Computed values

| compound | space group | system | functional | magnetic moment per atom [Bohr magnetons per atom] |
|---|---|---|---|---|
| CoSi | Immm, orthorhombic | on the lattice of RuSi | HSE06 | 0.69 |